- ordered PbS₀.₅Se₀.₅, nanosheet, strained +0.5% along both in-plane axes: vdW-DF-cx calculated smallest direct gap 1.362 eV
- Ba3In2O6 [I4/mmm]: MACE-MPA-0 (machine-learned potential) compression modulus 84 GPa
- tetragonal Ti₅CN₄ [I4/m, tetragonal]: DFT (PBE) (remark: doubtful: it includes the strain energy of another functional's geometry) formation enthalpy -1.58 eV atom⁻¹
- CsMn2P2 [I4/mmm], -1.6% biaxial strain in the (001) plane: DFT (PBEsol) magnetization M 0.69 μB/atom